Simulation summary

crystal, space group, functional, remark, energy of mixing from HfZrTi2O8 and HfZrSi2O8 in the P2 structure [meV/atom]
HfZrTiSiO8, P2, DFT (PBEsol), doubtful: the cell and its end members may not have kept one structure, -4.056